Compound & Symmetry & System & Method & Remark & Result \\
\hline
S in place of one Rh atom 2.2 Å below the Rh(111) surface & - & - & rev-vdW-DF2 & - & height of S above the clean surface's top atoms -1.58 Å; displacement of S from the lattice site 0.70 Å; distance from S to the nearest Rh 2.22 Å; Bader charge of S -0.15 e; largest displacement of a host atom 0.25 Å \\
Hf$_2$Ni$_2$Sn & P4/mbm & - & r2SCAN & not checked against measurements; the lattice has imaginary phonons at 295 K in one or more functionals & share of the projected density of states at the Fermi level (Hf s orbitals) 4 %; share of the projected density of states at the Fermi level (Hf p orbitals) 2 %; share of the projected density of states at the Fermi level (Hf d orbitals) 49 %; share of the projected density of states at the Fermi level (Ni s orbitals) 3 %; share of the projected density of states at the Fermi level (Ni p orbitals) 5 %; share of the projected density of states at the Fermi level (Ni d orbitals) 26 % \\
gas-phase reaction MeCpH → MeCp + H & - & MeCpH: 1-methylcyclopentadiene & a collision-limit estimate on PBE0-D3(BJ) with Lindemann falloff & not checked against measurements & log10 of an upper bound on the rate constant in s⁻¹ (300 °C, in 100 Pa of N2) -12.4 \\
an isolated pair of neutral Ar and Sr atoms & - & lowest electronic state found, relative to the separate atoms & scalar-relativistic CCSD(T) & not checked against measurements & interaction energy (2.8 Å apart) 0.471 eV; interaction energy (3 Å apart) 0.312 eV; interaction energy (3.25 Å apart) 0.196 eV; interaction energy (3.5 Å apart) 0.123 eV; interaction energy (3.75 Å apart) 0.072 eV; interaction energy (4 Å apart) 0.038 eV \\